Crystal & Symmetry & Case & Functional & Remark & Result \\
\hline
Y$_2$Sc$_2$Ge$_2$N & I4/mmm & - & r2SCAN & - & DOS within ~0.4 eV of E$_F$ 0.612 states/eV per atom \\
CsYZnTe$_3$ & Cmcm & Ga$_{Zn}$ defect, 1 in 6 & PBEsol & - & computed largest energy gap near the Fermi level 0.992 eV; computed energy separation between the highest filled and lowest empty states 0.000 eV \\
SrMg$_8$Ir$_4$ & I4/mmm & Mg$_{i}^{×}$ defect, 52-atom cell, from the pure elements & r2SCAN+SOC & doubtful: it includes the strain energy of another functional's geometry & formation energy E$_f$ 2.28 eV \\
Nb$_8$Ir & Fmmm & Nb$_{Ir}^{×}$ defect, 36-atom cell & r2SCAN & - & DOS within ~0.4 eV of E$_F$ 0.973 states/eV per atom \\
Ag$_2$B$_2$SSe$_3$ & C2 & - & r2SCAN & - & formation energy per atom -0.18 eV/atom \\
Zr$_2$AgAl & P4/mmm & v$_{Al}^{×}$ defect, 32-atom cell & HSE06 & - & DOS within ~0.4 eV of E$_F$ 0.666 states/eV per atom \\
Ta5Pt & C2/m & (110) surface, 9.5 Å film & r2SCAN+SOC & - & DOS within ~0.2 eV of E$_F$ 0.757 states/eV per atom \\
Ta$_5$Rh$_4$Pt (1 1 0) surface & P4/mmm & 6.0 Å film & LDA & doubtful: it includes the strain energy of another functional's geometry & surface energy γ 3.23 J/m² \\
BaAuGe & P2$_1$3 & - & BEEF-vdW & - & DOS within ~0.4 eV of E$_F$ 0.493 states/eV per atom \\
Sr2Au4Ge3Sb & C222 & - & r2SCAN & - & DOS within ~0.4 eV of E$_F$ 0.360 states/eV per atom \\
MnPd$_2$O$_6$ & P$\bar{3}$1m & - & r2SCAN+rVV10 & - & bulk modulus K 83 GPa \\
SrPb$_2$Ti$_3$O$_9$ & Pm & v$_{Ti}^{×}$ defect (site 2 of 3), 30-atom cell & r2SCAN+rVV10 & - & computed largest energy gap near the Fermi level 1.537 eV; computed energy separation between the highest filled and lowest empty states 1.537 eV \\
SrPd$_4$Al$_8$ & C2/m & v$_{Al}^{×}$ defect (10-fold site), 26-atom cell, from the pure elements & PBEsol & - & formation energy E$_f$ 1.89 eV \\
Nb$_6$WIr & Amm2 & Sn$_{Nb}$ defect (site 1 of 4), 1 in 24 & HSE06 & - & DOS within ~0.4 eV of E$_F$ 0.502 states/eV per atom \\
In$_2$NAs & P1 & F$_{i}^{×}$ defect, 24-atom cell, from the pure elements & HSE06 & doubtful: it includes the strain energy of another functional's geometry & formation energy E$_f$ -2.24 eV \\
CaScTaIr$_2$ & I$\bar{4}$m2 & - & PBEsol & without LO-TO splitting & top zone-centre optical mode 285 1/cm \\